{"formula": "ScAg3Au", "sg": "#8", "xc": "r2SCAN", "unscreened free-carrier plasma energy ħω_p [eV]": 4.37, "lowest-energy plasmon [eV]": 9.17, "localised surface plasmon Q factor (−ε_1/ε_2) for 633 nm light": 0.27, "solar absorptance α_s (opaque) [%]": 42, "visible light transmittance of a 10 nm film [%]": 24, "spectral width of the hyperbolic regime [eV]": 0.00}
{"formula": "Sc2CuAg", "sg": "Fm-3m", "xc": "r2SCAN", "unscreened free-carrier plasma energy ħω_p [eV]": 5.36, "lowest-energy plasmon [eV]": 4.15, "extent of the optically clear region above the plasmon energy [eV]": 0.00, "localised surface plasmon Q factor (−ε_1/ε_2) for 633 nm light": 0.41, "solar absorptance α_s (opaque) [%]": 41, "visible light transmittance of a 10 nm film [%]": 55}
{"formula": "LaSc2MgAu4", "sg": "R-3m", "xc": "r2SCAN", "unscreened free-carrier plasma energy ħω_p [eV]": 3.22, "smallest principal Drude plasma energy ħω_p [eV]": 3.08, "lowest-energy plasmon [eV]": 10.42, "localised surface plasmon Q factor (−ε_1/ε_2) for 633 nm light": 1.1, "solar absorptance α_s (opaque) [%]": 35, "visible light transmittance of a 10 nm film [%]": 43}
{"formula": "Pt4Cu3Sb", "sg": "#139", "xc": "r2SCAN", "unscreened free-carrier plasma energy ħω_p [eV]": 6.32, "smallest principal Drude plasma energy ħω_p [eV]": 5.76, "localised surface plasmon Q factor (−ε_1/ε_2) for 633 nm light": 0.13, "solar absorptance α_s (opaque) [%]": 38, "visible light transmittance of a 10 nm film [%]": 24, "spectral width of the hyperbolic regime [eV]": 0.00}
{"formula": "Ag4Au4In3", "sg": "#71", "xc": "r2SCAN", "unscreened free-carrier plasma energy ħω_p [eV]": 7.34, "smallest principal Drude plasma energy ħω_p [eV]": 6.43, "localised surface plasmon Q factor (−ε_1/ε_2) for 633 nm light": 2.5, "solar absorptance α_s (opaque) [%]": 17, "visible light transmittance of a 10 nm film [%]": 35, "spectral width of the hyperbolic regime [eV]": 0.00}
{"formula": "CaAu2BiSb", "sg": "#11", "xc": "r2SCAN+rVV10", "unscreened free-carrier plasma energy ħω_p [eV]": 2.96, "smallest principal Drude plasma energy ħω_p [eV]": 1.57, "lowest-energy plasmon [eV]": 11.92, "solar absorptance α_s (opaque) [%]": 44, "visible light transmittance of a 10 nm film [%]": 20, "spectral width of the hyperbolic regime [eV]": 0.04}
{"formula": "Ti2AlGe3", "sg": "Amm2", "xc": "r2SCAN", "unscreened free-carrier plasma energy ħω_p [eV]": 3.18, "smallest principal Drude plasma energy ħω_p [eV]": 2.46, "lowest-energy plasmon [eV]": 18.22, "solar absorptance α_s (opaque) [%]": 46, "visible light transmittance of a 10 nm film [%]": 19, "spectral width of the hyperbolic regime [eV]": 0.00}
{"formula": "Sr4CuTi3O12", "sg": "#229", "xc": "r2SCAN", "unscreened free-carrier plasma energy ħω_p [eV]": 1.91, "solar absorptance α_s (opaque) [%]": 80, "visible light transmittance of a 10 nm film [%]": 79, "average imaginary part of the interband relative permittivity (800–2500 nm)": 5.0}